| Compound | Case | Functional | Remark | Result |
|---|---|---|---|---|
| ligand exchange [TaO(OH)3(H2O)2] + CH3O3S⁻ + H⁺ → [Ta(CH3O3S)(OH)4(H2O)] + H2O in water | ligand, in any protonation state: methanesulfonate | DLPNO-CCSD(T)/CBS//B3LYP-D4 plus ωB97M-V/SMD solvation with no outer waters and a literature proton hydration energy | not checked against measurements, and ωB97M-V/SMD's mean absolute error on binding constants is 8.1 log units | decimal logarithm of the equilibrium constant K at 25 °C 1.5 |
| the aqueous equilibrium [MoO4]²⁻ + C2H5NO2 ⇌ [MoO3(C2H4NO2)(OH)]²⁻ | ligand, in any protonation state: glycinate | ωB97M-V/SMD//B3LYP-D4 with no outer waters | not checked against measurements, and ωB97M-V/SMD's mean absolute error on binding constants is 8.1 log units | decimal logarithm of the equilibrium constant K at 25 °C -3.4; standard free energy of reaction (ΔG°_r, 25 °C) 19.4 kJ mol⁻¹ |
| reaction of [Sn(OH)4(H2O)2] with H⁺ and Cl⁻ in water to give [SnCl(OH)3(H2O)2] and H2O | - | ωB97M-V/C-PCM//B3LYP-D4 with no outer waters and a literature proton hydration energy | not checked against measurements, and ωB97M-V/SMD's mean absolute error on binding constants is 8.1 log units | decimal logarithm of the equilibrium constant K at 25 °C 6.3 |
| the aqueous equilibrium [Sb(OH)6]⁻ + H2O2 ⇌ [Sb(HO2)(OH)5]⁻ + H2O | ligand, in any protonation state: peroxide | ωB97M-V/C-PCM//B3LYP-D4 with no outer waters | not checked against measurements, and ωB97M-V/SMD's mean absolute error on binding constants is 8.1 log units | decimal logarithm of the equilibrium constant K at 25 °C 0.3 |
| reaction of [TeO(OH)5]⁻ with H3PO4 in water to give [Te(HPO4)(OH)5]⁻ and H2O | ligand, in any protonation state: phosphate | PBE0-D3(BJ)/SMD//B3LYP-D4 with 12 explicit outer waters | not checked against measurements, and ωB97M-V/SMD's mean absolute error on binding constants is 1.8 log units | decimal logarithm of the equilibrium constant K at 25 °C -0.3 |
| the aqueous equilibrium [GeF3(OH)2]⁻ + HF ⇌ [GeF4(OH)(H2O)]⁻ | - | ωB97M-V/SMD//B3LYP-D4 with 12 explicit outer waters | not checked against measurements, and ωB97M-V/SMD's mean absolute error on binding constants is 1.8 log units | decimal logarithm of the equilibrium constant K at 25 °C 5.6; standard free energy of reaction (ΔG°_r, 25 °C) -31.8 kJ mol⁻¹ |
| aqueous ligand substitution [WO2(C3H3O4)(OH)(H2O)] + C3H4O4 → [WO2(C3H3O4)2(H2O)] + H2O | ligand, in any protonation state: malonate | PBE0-D3(BJ)/SMD//B3LYP-D4 with no outer waters | not checked against measurements, and ωB97M-V/SMD's mean absolute error on binding constants is 8.1 log units | decimal logarithm of the equilibrium constant K at 25 °C -4.1 |
| reaction of [NbOF3(OH)(H2O)]⁻ with HF in water to give [NbOF4(H2O)]⁻ and H2O | - | PBE0-D3(BJ)/SMD//B3LYP-D4 with 12 explicit outer waters | not checked against measurements, and ωB97M-V/SMD's mean absolute error on binding constants is 1.8 log units | decimal logarithm of the equilibrium constant K at 25 °C 5.7 |
| ligand substitution in aqueous medium ([Hf(OH)4(H2O)2] + C5H8O2 ⇄ [Hf(C5H7O2)(OH)3(H2O)] + 2 H2O) | ligand, in any protonation state: acetylacetonate | ωB97M-V/SMD//B3LYP-D4 with no outer waters | not checked against measurements, and ωB97M-V/SMD's mean absolute error on binding constants is 8.1 log units | decimal logarithm of the equilibrium constant K at 25 °C 7.8; standard free energy of reaction (ΔG°_r, 25 °C) -44.6 kJ mol⁻¹ |
| the aqueous equilibrium [MoO3(OH)]⁻ + H4SiO4 ⇌ [MoO3(H3SiO4)]⁻ + H2O | ligand, in any protonation state: silicate | PBE0-D3(BJ)/SMD//B3LYP-D4 with no outer waters | not checked against measurements, and ωB97M-V/SMD's mean absolute error on binding constants is 8.1 log units | decimal logarithm of the equilibrium constant K at 25 °C 1.0 |
| reaction of [SbCl2(OH)(H2O)] with H⁺ and Cl⁻ in water to give [SbCl3(H2O)] and H2O | - | DLPNO-CCSD(T)/CBS//B3LYP-D4 plus ωB97M-V/SMD solvation with no outer waters and a literature proton hydration energy | not checked against measurements, and ωB97M-V/SMD's mean absolute error on binding constants is 8.1 log units | decimal logarithm of the equilibrium constant K at 25 °C 7.7 |
| the aqueous equilibrium [B(OH)3] + H4SiO4 ⇌ [B(H3SiO4)(OH)2] + H2O | ligand, in any protonation state: silicate | r2SCAN-D4/SMD//B3LYP-D4 with 12 explicit outer waters | not checked against measurements, and ωB97M-V/SMD's mean absolute error on binding constants is 1.8 log units | decimal logarithm of the equilibrium constant K at 25 °C 0.0 |